AlScAs2 (space group P-4m2) was studied in PBEsol, where its calculated density equals 3.633 g/cm^3, its average nearest-neighbor distance equals 2.513 Å, its a-axis length equals 4.086 Å, its lattice parameter c equals 6.073 Å and its mean bond length between the As site and its 4 nearest neighbours equals 2.547 Å.